Crystal	Symmetry	Case	Theory	Result
AgCuBr2	P3m1	+0.5% biaxial strain in the (0001) plane	GFN1-xTB (tight binding)	conduction-band effective mass 0.51 m_0
TeBr2	P42/mnm	-	r²SCAN+D3(BJ)	directional harmonic mean hole mass ⟨1/m_h*⟩⁻¹ 1.065 m_0